DFT results

compound, symmetry, system, method, maximum dynamically screened moment of a d shell in the paramagnetic state [Bohr magnetons], maximum instantaneous local moment of a d shell [Bohr magnetons]
D019 WCo3, P63/mmc, -, PBEsol+DMFT, 0.215, 1.462
orthorhombic CaMn2NP, Cmcm, "(100) facet, 7.1 Å film", PBEsol+DMFT, 3.523, 3.704